DFT results

When Nd₆Y₆B₅I₄₉ in #5 is calculated with HSE06 hybrid DFT (remark: 4f levels left out), the calculated band gap is 3.67 eV.
When TaNbO₄F₂ in #62 is calculated with r²SCAN+rVV10, the formation energy is -3.17 eV atom⁻¹.
We ran r²SCAN+rVV10 on the (011) surface of CsAgZrS3 in P21/m and found that its surface energy γ is 0.53 J/m2.
When Ba₃Si₄Se in #140 is calculated with HSE06 hybrid DFT, the calculated lowest direct bandgap is 1.20 eV and the bandgap calculated with spin–orbit coupling (SOC) is 1.20 eV.
When Tb₂FeSe₄ in #62 is calculated with HSE06 hybrid DFT (remark: 4f levels left out), the calculated band gap is 2.25 eV.
We ran r2SCAN meta-GGA on TiO₂ in #164 and found that its calculated band gap is 2.97 eV. When TiO2 (anatase, I41/amd) is measured, the band gap is 3.2 eV (bulk).
When SmYGe₂ in #11 is calculated with r2SCAN meta-GGA, the formation energy is -0.98 eV atom⁻¹.
We ran DD-r²SCANH on Li4Ca3Si2N6 in C2/m and found that its offset of the lowest direct gap above the band gap computed with DD-r²SCANH is 0.08 eV.
We ran r²SCAN+rVV10 on NaSrP in #189 and found that its ρ is 3.13 g/cm^3, its signed distance to the hull of all other phases (positive above) is -85 meV per atom and its cohesive energy Ec is 3.21 eV atom⁻¹.
We ran r2SCAN meta-GGA on the (221) surface of PtZn3 in Pm-3n and found that its surface energy γ is 1.33 J/m2.
When Mg2AsCl in R-3m is calculated with HSE06+D3, the magnetization M is 0.00 μB/atom.
When the (001) surface of Ba3MgSn3 in Pmmn (another cut) is calculated with r2SCAN meta-GGA, the surface energy γ is 0.29 J/m2.
When SrGeTeO₆ in #149 is calculated with HSE06 hybrid DFT, the calculated lowest direct bandgap is 5.36 eV and the bandgap calculated with spin–orbit coupling (SOC) is 5.18 eV.
When Zn13TiO14 in P1 is calculated with r2SCAN meta-GGA (remark: the magnetic order is undecided), the magnetization M is 0.04 μB/atom.
When AuBO3 in P21/m is calculated with r²SCAN+rVV10, the K0 is 67 GPa.
When La₃Co₄Si₂B₂Br in #38 is calculated with GGA-PBEsol, the ρ is 6.54 g/cm^3, the signed distance to the hull of all other phases (positive above) is 39 meV per atom and the DOS at the Fermi level is 0.57 per eV per atom.